r2SCAN meta-GGA predicts that In2CuS4 (No. 227) has a field gradient's asymmetry (S) of 0.00, a quadrupole coupling size (S) of 3.86 MHz and a highest NQR line (S) of 1.93 MHz. r2SCAN meta-GGA predicts that Bi2Pt7MgP2 (No. 139) has a field gradient's asymmetry (P) of 0.00. r2SCAN meta-GGA gives ThRu4P12 (Im-3) a field gradient's asymmetry (P) of 0.40. r2SCAN meta-GGA predicts that joegoldsteinite (Cr2MnS4) has a field gradient's asymmetry (S) of 0.00, a quadrupole coupling size (S) of 0.924 MHz and a highest NQR line (S) of 0.462 MHz.